First-principles data

HSE06 on r2SCAN+rVV10 geometries run on a free-standing (001) film of 2 cation layers cut from polar orthorhombic (Pca21) HfO2, polar axis c, bare, faces named by its polarization as cut (remark: not checked against measurements) finished: energy of the crystal that it was cut from relative to the bulk monoclinic (P21/c) phase = 72.4 meV per cation